Calculated properties

| crystal | system | theory | remark | stable charge with the Fermi level at the VBM of 4H-SiC [e] | stable charge with the Fermi level at the CBM of 4H-SiC [e] |
|---|---|---|---|---|---|
| interstitial H near the interface of SiO2 on 4H-SiC(11-20) | 4.3 Å into the amorphous SiO2 from interface 1, bonded to 1 O at charge +1, bonded to 1 Si at charge -1 | HISS | one site in one model; shallow levels aren't counted | 1 | -1 |